When the (100) surface plane of hafnium tin oxide HfSnO$_{4}$ [No. 113] (7.3 Å slab) is calculated with HSE06@PBE, the calculated band gap is 3.87 eV.